Calculated properties

GGA-PBEsol gives Ag substituting for Hg (site 2 of 2) in Hg2Mo2O7 in P-1 (1 in 8) a total magnetization of the cell of 1 Bohr magnetons and a largest atomic spin magnetic moment of 0.178 Bohr magnetons.